{"compound": "Ge4SnSi2C", "space_group": "Pm, #6", "method": "MACE-MPA-0 (machine-learned potential)", "remark": "doubtful: it relaxed to a cell whose proportions differ from the given one's by over 8%", "bulk modulus [GPa]": 67}
{"compound": "AlCuAg2", "space_group": "P4mm, #99", "method": "PET-MAD-S 1.6 (machine-learned potential)", "remark": "doubtful: it relaxed to a cell whose proportions differ from the given one's by over 8%", "bulk modulus [GPa]": 98}